intact N2 molecule in the interstitial space of amorphous In–Ga–Zn oxide (In/Ga/Zn = 4/1/1)
functional: DD-PBE0
remark: a learned potential made the glass; not checked against measurements; a lower hop is often missed; one hop doesn't show how mobile it is
standard deviation of the lowest single-hop N2 migration barrier over void-adjacent sites in charge state 0: 0.70 eV